Simulation summary

- 4H-SiC [P63mc], Mn on Si's site, 4H polytype, quasi-cubic (k) Si site, charge -2, 5 unpaired electrons, no free-carrier scattering, 1e20 defects/cm³, 300 K, relaxation-time approximation: HSE06 (partly with r2SCAN force constants) + T-matrix and Boltzmann transport (remark: the same calculation in r2SCAN missed its lab check on dopants that give free carriers; the defect's scattering is probably a little low; leaves out scattering by the defect's spin or reorientation) phonon frequency f_50 at 50% of the accumulated κ_ph 2.6 THz, phonon mean free path at 50% cumulative thermal conductivity 1800 nm
- C [Fd3̄m], C vacancy, q = +2, defect density 1×10²⁰ cm⁻³, RTA at 300 K, without phonon-carrier scattering: HSE06 (partly with r2SCAN force constants) + T-matrix and Boltzmann transport (remark: the same calculation in r2SCAN missed its lab check on dopants that give free carriers; from a small supercell, whose images affect the defect strongly; a lower structure may have been missed; this charge state may not be the stable one) phonon frequency f_50 at 50% of the accumulated κ_ph 5.3 THz, phonon mean free path at 50% cumulative thermal conductivity 2400 nm
- wurtzite AlN [P63mc], interstitial B, charge +3, no free-carrier scattering, 1e20 defects/cm³, 300 K, relaxation-time approximation: r2SCAN + T-matrix and Boltzmann transport (remark: this method missed its lab check on dopants that give free carriers; the defect's scattering is probably a little low) phonon frequency f_50 at 50% of the accumulated κ_ph 2.8 THz, phonon mean free path at 50% cumulative thermal conductivity 880 nm
- ZnInGaO₄ [R3m], substitutional Si impurity at the In site, ordered model, q = +1, n_def = 1×10²⁰ cm⁻³, T = 300 K, BTE-RTA without phonon-carrier scattering: PBEsol (partly with r2SCAN force constants) + T-matrix and Boltzmann transport (remark: the same calculation in r2SCAN missed its lab check on dopants that give free carriers; the defect's scattering is probably a little low; the real, disordered material conducts heat much less well) phonon frequency f_50 at 50% of the accumulated κ_ph 1.5 THz, phonon mean free path at 50% cumulative thermal conductivity 220 nm